Relaxed structures from a DFT study of La on Zr's site next to N on O's site in ZrO2 (P21/c); at a 4-fold site of O

They can include metastable forms, forms that only their symmetry keeps from distorting, and reference structures, such as a clean host or a free molecule. Many lattices were held, and may come from another functional. Learned potentials proposed many of the starting structures, and made any amorphous part.

A supercell with the defect (1 La, 1 N, 47 O and 23 Zr atoms), relaxed in r2SCAN:
72
Lattice="-6.0151 5.2249 5.2704 -6.0151 -5.2249 5.2704 3.43 0 10.5114" pbc="T T T"
O -3.792 0.802 3.446
La -1.766 -0.049 3.883
Zr -4.688 -2.843 4.179
Zr -4.694 2.423 4.163
O -2.943 -1.938 4.458
O -5.754 -1.241 5.352
N -0.497 1.419 5.419
O -5.758 3.96 5.37
O -0.577 -1.402 5.534
O -3.811 1.705 6.049
O -3.99 -3.478 6.138
Zr -2.24 -2.465 6.386
Zr -5.1 0.26 6.774
Zr 0.023 0.012 6.963
O -3.369 -0.862 7.071
O -6.582 -3.743 7.721
O -1.556 1.324 7.838
O -6.718 1.358 7.798
O -6.196 -1.248 7.952
O -6.114 3.842 7.969
O -1.095 -1.383 8.097
O -4.326 -4.346 8.736
O -4.385 0.863 8.717
O -9.603 0.756 8.78
O 0.791 0.807 8.798
Zr -7.794 -0.197 8.997
Zr -2.641 -0.174 9.008
Zr 2.561 -0.222 9.014
Zr -5.45 -2.692 9.254
Zr -5.576 2.402 9.432
O -8.834 -1.899 9.638
O -3.741 -1.758 9.74
O -3.803 3.458 9.68
O -7.147 1.259 10.428
O -1.96 1.271 10.418
O -6.611 -1.185 10.589
O -1.494 -1.278 10.669
O -4.788 1.733 11.347
O -5.263 -3.348 11.406
O 0.341 1.812 11.376
Zr -8.125 -2.378 11.65
Zr -2.999 -2.351 11.646
Zr -3.053 2.817 11.605
Zr -5.968 0.222 12.046
Zr -0.823 0.233 12.026
Zr -11.13 0.192 12.074
O 0.909 -0.822 12.202
O -4.236 -0.892 12.321
O -9.344 -0.842 12.297
O -4.163 4.415 12.306
O -2.447 -3.879 13.022
O -2.526 1.361 13.008
O -7.533 1.319 13.066
O -1.918 -1.367 13.234
O -1.89 3.871 13.25
O -7.04 -1.358 13.263
O -5.236 0.823 14.012
Zr -3.457 -0.191 14.24
Zr -8.644 -0.232 14.256
Zr -6.387 -2.826 14.689
Zr -6.391 2.35 14.724
O -4.637 -1.767 14.916
O -4.637 3.422 14.917
O -2.842 -3.971 15.663
O -8.02 1.26 15.697
O -2.81 1.292 15.694
O -7.485 -1.27 15.883
O -5.691 1.769 16.654
Zr -3.916 -2.347 16.843
Zr -3.934 2.86 16.905
Zr -6.856 0.197 17.32
O -5.092 -0.821 17.556

A supercell with the defect (1 La, 1 N, 47 O and 23 Zr atoms), relaxed in HSE06:
72
Lattice="-6.0151 5.2249 5.2704 -6.0151 -5.2249 5.2704 3.43 0 10.5114" pbc="T T T"
O -3.695 0.933 3.356
La -1.758 -0.068 3.871
Zr -4.687 -2.85 4.184
Zr -4.695 2.429 4.168
O -2.991 -1.881 4.52
O -5.772 -1.246 5.366
N -0.507 1.414 5.404
O -5.778 3.962 5.38
O -0.592 -1.413 5.546
O -3.778 1.645 6.006
O -3.952 -3.549 6.094
Zr -2.246 -2.467 6.386
Zr -5.095 0.256 6.78
Zr 0.013 0.014 6.959
O -3.408 -0.92 7.129
O -6.567 -3.743 7.71
O -1.551 1.313 7.834
O -6.699 1.352 7.782
O -6.209 -1.247 7.971
O -6.122 3.836 7.974
O -1.103 -1.378 8.104
O -4.307 -4.317 8.713
O -9.566 0.821 8.724
O -4.362 0.895 8.687
O 0.81 0.84 8.752
Zr -7.794 -0.196 8.997
Zr -2.645 -0.182 9.011
Zr 2.55 -0.222 9.01
Zr -5.446 -2.696 9.256
Zr -5.565 2.396 9.432
O -8.894 -1.802 9.71
O -3.822 3.487 9.718
O -3.764 -1.729 9.783
O -7.132 1.265 10.414
O -1.949 1.274 10.413
O -6.627 -1.189 10.604
O -1.499 -1.277 10.676
O -4.769 1.699 11.318
O 0.374 1.769 11.313
O -5.278 -3.38 11.366
Zr -8.134 -2.374 11.648
Zr -3.059 2.817 11.609
Zr -2.983 -2.334 11.654
Zr -5.965 0.221 12.043
Zr -0.814 0.248 12.021
Zr -11.127 0.188 12.078
O 0.877 -0.877 12.234
O -4.191 4.377 12.337
O -9.374 -0.893 12.353
O -4.248 -0.919 12.35
O -2.434 -3.875 13.01
O -2.508 1.351 13.005
O -7.523 1.31 13.056
O -7.053 -1.359 13.268
O -1.918 -1.348 13.252
O -1.905 3.882 13.262
O -5.22 0.853 13.975
Zr -3.467 -0.192 14.239
Zr -8.647 -0.239 14.259
Zr -6.385 -2.832 14.683
Zr -6.389 2.346 14.72
O -4.659 -1.732 14.942
O -4.655 3.448 14.94
O -2.83 -3.967 15.65
O -8.008 1.266 15.691
O -2.786 1.289 15.681
O -7.499 -1.275 15.893
O -5.664 1.723 16.608
Zr -3.921 -2.347 16.84
Zr -3.939 2.858 16.899
Zr -6.852 0.201 17.319
O -5.117 -0.869 17.594

A supercell with the defect (1 La, 1 N, 47 O and 23 Zr atoms), relaxed in PBEsol:
72
Lattice="-6.0151 5.2249 5.2704 -6.0151 -5.2249 5.2704 3.43 0 10.5114" pbc="T T T"
O -3.734 0.868 3.403
La -1.753 -0.065 3.873
Zr -4.687 -2.851 4.181
Zr -4.704 2.42 4.165
O -2.962 -1.907 4.489
O -5.758 -1.242 5.356
N -0.515 1.405 5.405
O -5.767 3.963 5.374
O -0.579 -1.412 5.538
O -3.803 1.684 6.035
O -3.967 -3.511 6.115
Zr -2.239 -2.459 6.388
Zr -5.101 0.264 6.778
Zr 0.011 0.012 6.963
O -3.389 -0.888 7.1
O -6.577 -3.747 7.717
O -1.557 1.319 7.837
O -6.71 1.355 7.79
O -6.203 -1.251 7.957
O -6.115 3.838 7.972
O -1.1 -1.384 8.099
O -4.314 -4.329 8.727
O -9.581 0.792 8.748
O -4.375 0.874 8.707
O 0.805 0.824 8.775
Zr -7.794 -0.205 8.996
Zr -2.642 -0.184 9.012
Zr 2.561 -0.225 9.011
Zr -5.453 -2.698 9.258
Zr -5.577 2.391 9.431
O -8.877 -1.843 9.679
O -3.815 3.47 9.696
O -3.751 -1.749 9.765
O -7.142 1.258 10.422
O -1.957 1.274 10.416
O -6.621 -1.191 10.591
O -1.488 -1.273 10.669
O -4.777 1.716 11.335
O 0.362 1.791 11.342
O -5.312 -3.344 11.399
Zr -8.13 -2.373 11.648
Zr -2.977 -2.337 11.649
Zr -3.054 2.823 11.605
Zr -5.97 0.223 12.042
Zr -0.82 0.25 12.023
Zr -11.13 0.196 12.076
O 0.892 -0.85 12.221
O -9.361 -0.866 12.327
O -4.242 -0.91 12.333
O -4.178 4.402 12.317
O -2.44 -3.875 13.018
O -2.516 1.356 13.007
O -7.526 1.315 13.062
O -1.908 -1.356 13.242
O -7.044 -1.357 13.265
O -1.897 3.876 13.253
O -5.221 0.836 13.989
Zr -3.456 -0.2 14.238
Zr -8.642 -0.241 14.258
Zr -6.389 -2.834 14.683
Zr -6.386 2.339 14.719
O -4.648 -1.75 14.927
O -4.646 3.436 14.926
O -2.836 -3.969 15.659
O -8.014 1.263 15.695
O -2.804 1.288 15.687
O -7.49 -1.271 15.885
O -5.673 1.746 16.628
Zr -3.913 -2.342 16.84
Zr -3.93 2.866 16.903
Zr -6.857 0.205 17.316
O -5.108 -0.847 17.573

A supercell with the defect (1 La, 1 N, 47 O and 23 Zr atoms), relaxed in RPBE:
72
Lattice="-6.0151 5.2249 5.2704 -6.0151 -5.2249 5.2704 3.43 0 10.5114" pbc="T T T"
O -3.819 0.751 3.493
La -1.764 -0.045 3.888
Zr -4.684 -2.841 4.178
Zr -4.695 2.418 4.16
O -2.918 -1.966 4.423
O -5.743 -1.237 5.344
N -0.503 1.421 5.428
O -5.747 3.959 5.365
O -0.566 -1.395 5.523
O -3.841 1.752 6.085
O -4.014 -3.43 6.172
Zr -2.237 -2.46 6.384
Zr -5.101 0.263 6.771
O -3.341 -0.819 7.029
Zr 0.025 0.009 6.964
O -6.6 -3.747 7.73
O -1.566 1.33 7.841
O -6.729 1.362 7.805
O -6.186 -1.253 7.941
O -6.105 3.844 7.968
O -1.089 -1.39 8.092
O -4.403 0.833 8.745
O -4.344 -4.371 8.757
O -9.624 0.718 8.816
O 0.776 0.782 8.828
Zr -7.796 -0.202 8.997
Zr -2.64 -0.173 9.008
Zr 2.564 -0.222 9.017
Zr -5.456 -2.695 9.256
Zr -5.58 2.401 9.431
O -8.805 -1.949 9.599
O -3.787 3.431 9.649
O -3.721 -1.788 9.709
O -7.157 1.255 10.435
O -1.97 1.268 10.424
O -6.599 -1.182 10.579
O -1.482 -1.272 10.665
O -5.272 -3.337 11.429
O -4.802 1.758 11.375
O 0.323 1.84 11.411
Zr -8.123 -2.379 11.647
Zr -2.993 -2.351 11.641
Zr -3.051 2.821 11.603
Zr -5.971 0.225 12.045
Zr -0.821 0.233 12.033
Zr -11.132 0.196 12.073
O 0.93 -0.79 12.183
O -4.225 -0.876 12.294
O -9.325 -0.808 12.259
O -4.146 4.446 12.278
O -2.457 -3.874 13.029
O -2.531 1.367 13.013
O -7.541 1.324 13.07
O -1.906 -1.373 13.227
O -1.882 3.866 13.243
O -7.031 -1.36 13.258
O -5.248 0.797 14.038
Zr -3.452 -0.194 14.241
Zr -8.645 -0.232 14.252
Zr -6.39 -2.828 14.69
Zr -6.39 2.347 14.727
O -4.622 -1.794 14.893
O -4.626 3.403 14.896
O -2.851 -3.974 15.672
O -8.03 1.255 15.701
O -2.827 1.289 15.7
O -7.474 -1.265 15.877
O -5.71 1.798 16.686
Zr -3.915 -2.345 16.845
Zr -3.932 2.864 16.909
Zr -6.861 0.199 17.32
O -5.077 -0.789 17.528
